Calculated properties

| Compound | Symmetry | Case | Theory | Remark | Computed energy gap [eV] | experimental value |
|---|---|---|---|---|---|---|
| CsCaLaBr6 | P312 | - | DSH | - | 7.93 | - |
| ZrGeO4 | Cmmm | at 2 GPa | DFT-HSE06 | - | 3.17 | - |
| NbWMo2Si8 | P4/mmm | - | DFT-HSE06 | - | 0.00 | - |
| Sr2CdSb2 | Cmc21 | - | DFT-HSE06 | - | 1.25 | - |
| TiTa3Si2 | Fmm2 | - | DFT-r2SCAN | - | 0.00 | - |
| Ta2WGe2Si4 | C222 | - | DFT-HSE06 | - | 0.00 | - |
| CsAgSe | P63/mmc | - | DFT-HSE06 | - | 1.21 | - |
| Hf4IrAu | P4/mmm | - | HSEsol | - | 0.00 | - |
| Zn2SnTe2Se2 | P2 | at 4 GPa | MS2 | doubtful: the gap is so narrow that the bands may be crossed or inverted | 0.04 | - |
| CuWS4 | P2/c | - | DFT-r2SCAN | - | 0.00 | - |
| Cs4TlI4Cl | I4 | +0.8% uniaxial strain along [100] | LAK | - | 3.99 | - |
| wolframite-type InVO4 | P2/c | - | GW (G₀W₀@r²SCAN) | - | 3.00 | - |
| Ca2OS | R-3m | - | DFT-HSE06 | - | 3.41 | - |
| CdIn2HfO6 | R3 | - | DFT-HSE06 | - | 3.42 | - |
| NbPt | Pmma | +5.4% shear strain between [010] and [001] | DFT-HSE06 | - | 0.00 | unstrained NbPt (phase not stated): band gap = 0 eV (a metal, no gap) |
| Mo2IrNi | Pmmm | - | DFT-PBEsol | - | 0.00 | - |
| ZrAgIn | P63/mmc | - | HSE12s | - | 0.00 | - |
| ordered Ge0.5Si0.5O2 | P2/c | - | DFT-HSE06 | - | 5.44 | - |
| B2 ScZn | Pm-3m | - | DFT-r2SCAN | - | 0.00 | - |
| Ga2Al2P3N | R3m | - | DFT-r2SCAN | - | 0.69 | - |
| Nb5Ni | Cmmm | at 5 GPa | DFT (LDA) | - | 0.00 | - |
| MgZn2CdTe4 | Pm | - | DFT-r2SCAN | - | 1.54 | - |
| MgCd2Se2Te | Imm2 | - | mBJ | - | 2.23 | - |
| Ag3InCu2Sn2 | Amm2 | - | DFT-HSE06 | doubtful: it relaxed to a cell whose proportions differ from the given one's by over 8% | 0.00 | - |
| Cs2Al2As2S | C2/m | at 8 GPa | B3LYP | - | 2.80 | - |
| Fe4ZrSi3 | P4/mmm | - | HISS | doubtful | 1.08 | - |
| SnPbGe3Si3 | Pm | +2% biaxial strain in the (001) plane | DFT-HSE06 | - | 0.00 | - |
| HgZn3S4 | Cm | at 1 GPa | DFT-r2SCAN | - | 1.66 | - |
| ZrRu2N3 | P4/mmm | - | DFT-HSE06 | - | 0.00 | - |
| Ruddlesden–Popper Cs2PbCl2I2 | - | - | DFT-HSE06 | - | 3.15 | optical gap = 3.04 eV (direct, exciton absorption subtracted, UV-vis diffuse reflectance) |
| MgNbZn2 | Fm-3m | - | TPSS | - | 0.00 | - |
| RbTlAu2Te2 | C2/m | - | DFT-r2SCAN | - | 0.00 | - |